Calculated properties

Calculations on H$_{4}$NI in P4/nmm with r2SCAN+D3(BJ) yield a formation energy of -0.6 eV/atom. Experimentally, H4NI (Fm-3m) has a formation enthalpy of -201.4 kJ/mol, or -0.3479 eV/atom (298 K).
With MACE-MPA-0 (machine-learned potential), we obtain for Ti$_{2}$LuYO$_{6}$ in P-3m1 a formation energy of -3.4 eV/atom.